Simulation summary

Compound; Case; Method; G0W0 conduction band offset relative to CdTe [eV]; G₀W₀ VBO for holes coming from CdTe [eV]; Limiting energy barrier from CdTe calculated with one-shot GW [eV]
half-Heusler PtSbSc (110) surface; atoms: as cut, against: CdTe; band alignment in G0W0 (on r²SCAN's bands); 0.83; -1.83; -1.83